{"compound": "oxygen vacancy (V_O) in amorphous indium zinc oxide with In:Zn = 1:3", "system": "independent structural model 7 with 153 atoms", "method": "DFT-r2SCAN", "remark": "a learned potential made the glass; not checked against measurements; corrected for the glass's own relaxation", "migration energy for long-range transport measured from the global-minimum site, charge state +2 [eV]": 1.18}
{"compound": "V_N near the Si3N4/GaN interface on the polar faces of GaN", "system": "3.3 Å deep in GaN from interface 2, the N-polar (000-1) face of GaN in contact with Si3N4, 4-fold Ga coordinated", "method": "DFT-r2SCAN", "remark": "one site in one model; one charge is only metastable; the same calculation in HSE06 missed its lab check", "(0/-1) charge transition level above the VBM of GaN [eV]": 2.40}
{"compound": "porous OSG low-k dielectric (SiCOH) with Si:CH3 = 3:2 (represented by Si27C18O45H54)", "system": "one N2 molecule, energetically preferred site in one glass model, centered 3.05 Å from the nearest atom of the unperturbed network, closest approach N–H at 2.83 Å", "method": "PBE0-D3(BJ) on r2SCAN+rVV10 geometries", "remark": "not checked against measurements; the glass is a bond-switching model", "solution energy E_sol (gas-phase reference, negative = bound) [eV]": -0.19}
{"compound": "Ca-doped wurtzite ZnO with Ca on 41.7% of cation sites", "system": "zero pressure, one Zn28Ca20O48 SQS", "method": "DFT-PBEsol", "remark": "not checked against measurements", "electromechanical coupling factor kt² [%]": 31.5}
{"compound": "In-Ga-Zn oxide (amorphous, 5:1:3 metal atomic ratio)", "system": "O atom (bonded to 3 In; 3.84 Å from the defect) at interstitial H (charge -1; as H on metal; nearest metals In at 2.0 Å, In at 2.0 Å, Zn at 2.4 Å, Zn at 2.8 Å and In at 3.6 Å)", "method": "DFT-r2SCAN", "remark": "not checked against measurements; a learned potential made the glass; usually not the lowest form at this charge; without the cell's charged background, about 0.2 eV higher per unit of positive charge; with the core hole its sign may differ", "O 1s XPS binding energy shift (initial-state approximation) referenced to the mean of all O sites in the defect-free film [eV]": -0.16, "initial-state O 1s core-level binding energy shift relative to the same atom in the defect-free structure [eV]": 0.04}
{"compound": "Si(110) surface with each topmost Si atom bonded to one H atom", "system": "etch step (*Si)(*SiH)SiF2 + HF(g) + NH3(g) → (*Si)SiF3 + *SiH2 + NH3(g) (HF breaking the Si-Si chain bond, with NH3 as the proton's relay; once the site has reacted with 1 HF), 1.25 nm² slab model", "method": "HSE06-D3(BJ)//r2SCAN+rVV10", "remark": "not checked against measurements", "coadsorption energy E_coads of both reactant molecules (negative = bound) [eV]": -0.92, "overall reaction energy (isolated reactants to isolated products) [eV]": -0.69, "reaction energy ΔE_r (free reactants to adsorbed products, desorption excluded) [eV]": -0.89, "E_des of the gaseous product [eV]": 0.19}
{"compound": "gaseous RhF(NH2)⁻", "system": "triplet, anion of: amidofluororhodium", "method": "r2SCAN-D4//ωB97X-D3(BJ)", "remark": "the singlet is spin-contaminated, so the true gap is probably about twice this", "E(singlet) − E(triplet) [eV]": 0.38}
{"compound": "α-cristobalite SiO2(101) surface with 4.9 single silanol groups per nm²", "system": "C atom (in C8H12HfNO2; bonded to H and 2 O) of the adsorbed product of the step O-Hf(C5H5)(NMe2)2* + HCOOH → O-Hf(C5H5)(NMe2)(O2CH)* + HNMe2 (earlier: HfCp(NMe2)3 binds at O-H and loses NMe2 as HNMe2), areal coverage of 0.61 per square nanometer", "method": "HSE06 ΔSCF on r2SCAN+rVV10 geometries", "remark": "its lab check passed, but had no case like this; the product may have lower forms; less sure, as electrons probably drifted into a level that the hole pulls down", "C 1s BE (vs. E_vac of the adsorbate-free surface, one-point calibration to experiment) [eV]": 294.70}
{"compound": "am-InGaZnO4", "system": "O atom (bonded to 1 In, 2 Ga and 1 Zn at 1.88 to 2.19 Å), sample 6, generated by quenching, no defect introduced", "method": "LAK on r2SCAN geometries", "remark": "such values missed their lab check; a learned potential made the glass", "¹⁷O quadrupole coupling constant (C_Q) [MHz]": -2.16}
{"compound": "isolated Ru⁰–Sn⁰ atom pair", "system": "most stable electronic state found within the spin-unrestricted approach", "method": "scalar-relativistic r2SCAN", "difference between the numbers of majority- and minority-spin electrons at 0.35 Å": 2, "difference between the numbers of majority- and minority-spin electrons at 0.45 Å": 4, "difference between the numbers of majority- and minority-spin electrons at 0.5 Å": 6, "difference between the numbers of majority- and minority-spin electrons at 0.6 Å": 2, "difference between the numbers of majority- and minority-spin electrons at 0.7 Å": 0.00, "difference between the numbers of majority- and minority-spin electrons at 0.8 Å": 0.00}
{"compound": "In-Ga-Zn oxide (amorphous, 5:1:6 metal atomic ratio)", "system": "O atom (bonded to 2 In and 2 Zn; 2.74 Å from the defect) at an O vacancy holding one H (charge -1; as H on metal; the missing O was bonded to 3 In; nearest metals In at 1.9 Å, In at 2.2 Å, In at 2.4 Å, In at 2.5 Å and Ga at 3.6 Å)", "method": "DFT-r2SCAN", "remark": "such values missed their lab check; a learned potential made the glass; it may ionize in a larger cell; metals trap two of the electrons, and in HSE06 such forms are almost never as stable as charge +1; includes a lasting rearrangement of the glass", "¹⁷O quadrupole coupling constant (C_Q) [MHz]": 1.13, "EFG asymmetry parameter η": 0.54}
{"compound": "oxidation of the Ge–H bond in the Ge cluster model Ge(GeH3)2(OH)-H by peracetic acid in aqueous solution", "system": "single-step oxidation in 1 M etchant, 3 extra water molecules treated explicitly", "method": "ωB97M-V/SMD//B3LYP-D4", "remark": "this method missed its lab check; the change with temperature is unreliable; B3LYP-D4 and ωB97M-V disagree, so the saddle may be misplaced; probably too high, as this functional overestimates saddles with a long O-O bond; ωB97M-V's barriers for Ge and SiGe are far above those from measured etch rates", "Gibbs free energy of activation ΔG‡ at 80 °C for the greatest climb from the reactants or any previously reached minimum [kJ/mol]": 124.2, "lg(k/s⁻¹) per bond from Eyring theory at 80 °C and c(etchant) = 1 mol/L": -5.5}
{"compound": "a free-standing (112) film of 8 cation layers cut from anatase (I41/amd) TiO2", "system": "bare", "method": "one-shot HSE06 on r2SCAN+rVV10 orbitals and geometries", "remark": "not checked against measurements; these methods wrongly put other TiO2 phases below rutile", "E − E_bulk(rutile, P42/mnm) [meV per cation]": 104.8, "excess energy of the underlying bulk polymorph over bulk rutile (P42/mnm) [meV per cation]": -90.5}
{"compound": "unsupported 8-cation-layer (011) slab cleaved from ferroelectric o-ZrO2 (Pca21)", "system": "P ∥ c, OH⁻(ads) on the P+ face and H⁺(ads) on the P− face, 2 of each per 38 Å² cell", "method": "PBEsol on r2SCAN+rVV10 geometries", "remark": "not checked against measurements; sensitive to the arrangement of H", "vacuum level difference between the polar faces (positive minus negative) [eV]": 0.51}
{"compound": "bare β-Si3N4(0001) slab", "system": "etch step CH2F2(g) → CH2F (on 1 N) + F (on 1 Si) (CH2F2 breaking its C-F bond), 1.50 nm² slab model", "method": "r2SCAN+rVV10", "remark": "the surface is metastable, as it has a lower form; charges from the smooth valence density", "partial charge (Bader) on the reacting silicon at the transition state [e]": 3.11, "partial charge (Bader) on the reacting nitrogen at the transition state [e]": -2.13, "partial charge (Bader) on the reacting carbon at the transition state [e]": 0.65, "partial charge (Bader) on the reacting fluorine at the transition state [e]": -0.84}
{"compound": "zincite (ZnO)", "system": "C-on-Zn substitution, defect charge +2, C in a relaxed off-site position, scattering by free carriers excluded, 1e20 defects per cm³", "method": "HSE06 (partly with r2SCAN force constants) + T-matrix and Boltzmann transport", "remark": "the same calculation in r2SCAN missed its lab check on dopants that give free carriers; rough, as an atom is too loosely held to be harmonic", "mean phonon-defect scattering rate at 1.5 THz (mass perturbation only) [ns⁻¹]": 0.45, "mean phonon-defect scattering rate at 2 THz (mass perturbation only) [ns⁻¹]": 1.3, "mean phonon-defect scattering rate at 3 THz (mass perturbation only) [ns⁻¹]": 8.2, "mean phonon-defect scattering rate at 4 THz (mass perturbation only) [ns⁻¹]": 27}
{"compound": "alpha-Ge", "system": "Ge self-interstitial, total magnetic moment 0 μB for q = +2 and 1 μB for q = +1", "method": "HISS", "remark": "one charge is never the lowest (negative U); one vibration describes it poorly; from an extrapolated curve; such barriers missed their lab check, and real ones can be far lower", "electron capture barrier E_b (classical, CCD, initial charge state q = +2) [eV]": 0.14, "E_b (Marcus), electron capture, q = +2 [eV]": 0.11, "Marcus hole-capture barrier, q = +1 [eV]": 0.00}
{"compound": "bare Ru(0001) surface", "system": "reaction [C2H3O2]* + AlMe2(OiPr) → Me* + [C2H3O2]AlMe(OiPr)* (AlMe2(OiPr) = isopropoxodimethylaluminium) at a full inhibitor layer of acetic acid (bound by AcOH → C2H3O2* + ½ H2; 7.6 per nm²), 1.57 nm² supercell, gas pressure 10 Pa", "method": "transition-state theory on r2SCAN+rVV10", "remark": "not checked against measurements; the product can fall back, so it assumes a further step that takes 1 s; with estimated vibrations", "log10 of the net rate per site in s⁻¹ at 150 °C, for this reaction in the absence of competing ones": -9.8, "log10 of the net rate per site in s⁻¹ at 250 °C, for this reaction in the absence of competing ones": -8.5, "log10 of the net rate per site in s⁻¹ at 350 °C, for this reaction in the absence of competing ones": -8.6}
{"compound": "bare W(110) surface", "system": "bis(ethylcyclopentadienyl)ruthenium adsorbed on a full inhibitor layer of butylphosphonic acid (bound by BuPO3H2 → PC4H10O3* + ½ H2; 5.4 per nm²), less one molecule per cell,, slab cell with a surface area of 1.48 nm²", "method": "r2SCAN+rVV10", "remark": "the reference layer relaxed to a lower form", "nearest molecule-to-inhibitor H-H distance [Å]": 2.21, "z-position of the precursor Ru relative to the top heavy atom of the undisturbed layer [Å]": 2.8, "Q_Bader(adsorbate) [e]": 0.01}
{"compound": "an isolated pair of neutral Mn atoms", "system": "lowest electronic state found, relative to the separate atoms", "method": "scalar-relativistic Hartree-Fock", "remark": "not checked against measurements", "interaction energy at a separation of 1.8 Å [eV]": 6.442, "interaction energy at a separation of 2 Å [eV]": 3.951, "interaction energy at a separation of 2.2 Å [eV]": 2.478, "interaction energy at a separation of 2.4 Å [eV]": 1.460}
{"compound": "gas-phase reaction e + ScCl2(SH) → ScCl(SH) + Cl⁺ + 2e", "method": "PBE0-D3(BJ)//ωB97X-D3(BJ)", "remark": "not checked against measurements", "thermochemical threshold at 0 K [eV]": 18.12}
{"compound": "initially clean amorphous HfO2 after adsorption of 5.0 HCl/nm²", "system": "A = 1.20 nm² per surface cell", "method": "r2SCAN+rVV10", "remark": "a rebuilt layer, which a real surface needn't reach; one patch of a glass that a learned potential made", "avg. Bader partial charge prior to modification, surface Hf binding 1 added Cl [e]": 2.66, "mean QTAIM (Bader) atomic charge of surface Hf in the modified surface, 1 added Cl attached [e]": 2.69, "average initial length of the Hf–O back bonds left unbroken by the modification, for surface Hf atoms that bond to 1 added Cl [Å]": 2.081, "⟨d(Hf–O)⟩ of the intact back bonds after modification for surface Hf bonded to 1 of the added Cl atoms [Å]": 2.153}
{"compound": "gas-phase reaction YCl3(OMe2) → YCl3 + Me2O", "method": "PBE0-D3(BJ)", "remark": "not checked against measurements", "bond strength as the dissociation enthalpy at T = 298 K [kJ/mol]": 131.6, "entropy of reaction, ΔS_rxn (T = 298 K, P = 1 bar) [J/(mol K)]": 139}
{"compound": "rutile SnO2", "space_group": "P42/mnm, no. 136", "system": "Zn in an interstitial position, under the most favourable growth conditions for the dopant, Δμ_Zn = -0.48 eV relative to the elemental phase", "method": "r2SCAN with HSE06 band edges", "remark": "a lower state may be missing; not checked against measurements", "formation energy in the +2 charge state with the Fermi level at the valence band maximum [eV]": -3.48, "formation energy for E_F in the middle of the band gap [eV]": -0.63}
{"compound": "RhCl2(a) → RhCl(a) + Cl(a) on RhAl(110)-Al/Rh", "method": "r2SCAN+rVV10//rev-vdW-DF2", "remark": "the same calculation in rev-vdW-DF2 missed its lab check", "E_TS − E_IS, with the adsorbed reactant as initial state [eV]": 0.36}
{"compound": "atomic H adsorbed on bare θ-TaN(0001), ending in Ta", "system": "surface concentration 1.12E14 cm-2", "method": "RPBE", "remark": "the surface is metastable, as it has a lower form", "shortest bond from adsorbate H to surface Ta [Å]": 2.02}
{"compound": "the aqueous cleavage of the Si-N bond of Si(SiH3)(NH2)2-NHSiH3 (a cluster model of silicon-rich nitride) by HF", "system": "3 further explicit waters, etchant at 1 mol/L, associative path", "method": "LC-ωPBE-D3(BJ)/SMD//B3LYP-D4", "remark": "this method missed its lab check; probably overstates the barrier, as another protonated group would leave first; ωB97M-V's Si-N barriers are far below those from measured etch rates", "Gibbs free energy of activation ΔG‡ at 25 °C for the greatest climb from the reactants or any previously reached minimum [kJ/mol]": 72.3, "lg(k/s⁻¹) per bond from Eyring theory at 25 °C and c(etchant) = 1 mol/L": 0.1}
{"compound": "CH3N(CH)CH2CH2N(CH3)CH3 on the Al/Co-terminated (110) surface of CoAl", "method": "optB88-vdW//rev-vdW-DF2", "remark": "the same calculation in rev-vdW-DF2 missed its lab check; some starts fell apart, so it may be short-lived", "ΔE_f (vs. CH4(g), NH3(g), H2(g)) [eV]": 4.97}
{"compound": "Mo at the Ir Σ11 (113) symmetric tilt GB with [1-10] tilt axis (fcc)", "system": "one solute per 0.86 nm² of boundary area", "method": "RPBE", "remark": "the same calculation in r2SCAN missed its lab check", "segregation energy at the most stable site, relative to a substitutional site in bulk Ir (negative = favorable segregation) [eV]": -0.04}
{"compound": "gaseous Ru(CO)2⁻", "system": "doublet, anion of: dicarbonylruthenium", "method": "ωB97X-D3(BJ)", "zero-point vibrational energy (ZPVE) [eV]": 0.405, "harmonic frequency of the softest vibrational mode [cm-1]": 68, "highest normal-mode frequency (harmonic) [cm-1]": 1929}
{"compound": "C", "space_group": "Fd-3m, no. 227", "system": "substitutional vanadium impurity", "method": "r2SCAN with HSE06 band edges", "remark": "such peaks were too low in GaN; this method missed its lab check on levels", "PL band maximum ħω_max for radiative capture of a VBM hole in charge state -1 [eV]": 3.03}
{"compound": "a free-standing (0001) film of 3 cation layers cut from wurtzite (P63mc) AlN", "system": "2×2 cell, with 3 × (OH⁻ added on the positive face and H⁺ added on the negative face) per 33 Å² cell", "method": "r2SCAN+rVV10", "remark": "not checked against measurements", "mean QTAIM charge of the cations in cation plane 1 from the surface at the positive end of the polarization [e]": 2.44, "mean QTAIM charge of the cations in cation plane 2 from the surface at the positive end of the polarization [e]": 2.42, "mean QTAIM charge of the cations in cation plane 3 from the surface at the positive end of the polarization [e]": 2.41}